Crystal; Case; Theory; Remark; Result
low-density a-InGaZnO4 (ρ = 4.75 g/cm³); "Ga atom (with a share of the trapped electrons; neighbours O at 1.83, 1.93 and 2.04 Å; nearest metal In at 2.81 Å; 1.52 Å from the defect) at an O vacancy (charge 0; the missing O was bonded to 1 In and 2 Ga; nearest metals Ga at 1.5 Å, In at 1.9 Å, Ga at 2.7 Å, Zn at 3.2 Å and Zn at 3.3 Å)"; HSE06 on r2SCAN geometries; "such values missed their lab check; a learned potential made the glass"; "quadrupole coupling C_Q of ⁷¹Ga 26.5 MHz; field-gradient asymmetry η 0.77"
non-crystalline Ga2O3; "Ga atom (bonded to 5 O; 3.31 Å from the defect) at interstitial H (charge +1; as a hydroxyl; nearest metals Ga at 2.4 Å, Ga at 2.5 Å, Ga at 3.0 Å, Ga at 3.3 Å and Ga at 3.4 Å)"; HSE06 on r2SCAN geometries; "such values missed their lab check; a learned potential made the glass"; quadrupole coupling C_Q of ⁷¹Ga 17.9 MHz